alpha-alumina [R-3c], (Ca(Al)–C(O)) defect complex, charge 0, spin 1/2, about C1 symmetry, nucleus: O with 1 C at 1.51 Å and 3 Al at 1.86 to 2.20 Å, 1.51 Å from the atom with the most spin by r2SCAN on HSE06 geometries (remark: this charge is never the stable one) → quadrupole coupling eQVzz/h of ¹⁷O -9.07 MHz, net spin on the atom (in its Voronoi cell) 0.056 electrons
monoclinic ZrO2 [P21/c], Y on Zr's site next to a vacancy of O, charge 0, spin 1/2, on the O site with 3 Zr at a mean 2.09 Å, about C1 symmetry, nucleus: O with 4 Zr at 2.09 to 2.27 Å, 4.99 Å from the atom with the most spin by r2SCAN on HSE06 geometries → quadrupole coupling eQVzz/h of ¹⁷O -0.72 MHz, net spin on the atom (in its Voronoi cell) 0.010 electrons
monoclinic hafnium oxide, (Ti(Hf)–C(O)) defect complex, charge +1, spin 1/2, on the O site with 3 Hf at a mean 2.08 Å, about C1 symmetry, nucleus: O with 2 Hf at 2.01 to 2.02 Å and 1 Ti at 2.23 Å, 2.59 Å from the atom with the most spin by PBEsol on HSE06 geometries (remark: this charge is never the stable one; the sign means little, as η is near 1) → quadrupole coupling eQVzz/h of ¹⁷O 0.55 MHz
β-gallium oxide, (Fe(Ga)–Al(Ga)) defect complex, charge +1, spin 2, on the Ga site with 6 O at a mean 2.00 Å and the Ga site with 6 O at a mean 2.00 Å, about C1 symmetry, nucleus: O with 2 Ga at 1.87 to 1.99 Å, 1 Al at 1.97 Å and 1 Fe at 2.18 Å, 2.18 Å from the atom with the most spin by r2SCAN on HSE06 geometries (remark: the ground state is unsure) → quadrupole coupling eQVzz/h of ¹⁷O -2.37 MHz, net spin on the atom (in its Voronoi cell) 0.094 electrons
ordered Hf0.5Zr0.5O2 [Pc], (Va(O)–W(Hf)) defect complex, polar orthorhombic phase, Hf and Zr in alternate (001) planes, charge +3, spin 1/2, on the O site with 2 Hf and 2 Zr at a mean 2.19 Å, about C1 symmetry, nucleus: O with 1 W at 1.98 Å and 2 Zr at 2.08 to 2.21 Å, 1.98 Å from the atom with the most spin by DFT-HSE06 (remark: the sign means little, as η is near 1) → quadrupole coupling eQVzz/h of ¹⁷O 2.86 MHz, field-gradient asymmetry η 0.97
HfSiO4 [I41/amd], Ti on Hf's site next to Y on Hf's site, charge 0, spin 1/2, about C1 symmetry, nucleus: O with 1 Si at 1.67 Å, 1 Ti at 2.18 Å and 1 Y at 2.33 Å, with the most spin by r2SCAN on HSE06 geometries → quadrupole coupling eQVzz/h of ¹⁷O -6.61 MHz, net spin on the atom (in its Voronoi cell) 0.473 electrons